First-principles data

We ran GGA-PBEsol on Ag solute at the Σ11 (113)/[1-10] symmetrical tilt grain boundary of bcc Mo (one solute atom per 0.99 nm²) (remark: the same calculation in r2SCAN missed its lab check) and found that its lowest segregation energy, referenced to a substitutional site in bulk Mo (negative values favour segregation) is -1.32 eV.